First-principles data

## SiO2(101) (α-cristobalite, single SiOH: 4.9 nm⁻²), Si atom (in Cl3H2HfO3Si; bonded to 3 O, and to O of the surface) of the adsorbed product of the step Si-O-H* + HfCl4 → Si-O-HfCl3* + HCl (earlier: SiCl4 binds at O-H and loses Cl as HCl, then H2O replaces the grafted group's Cl with OH, releasing HCl (three times)), adsorption density 0.61 nm⁻²
PBEsol ΔSCF on r2SCAN+rVV10 geometries results
remark: not checked against measurements; the product may have lower forms
core-level Si 2p3/2 binding-energy shift (relative to Si bonded to 4 Cl in gaseous SiCl4): -1.94 eV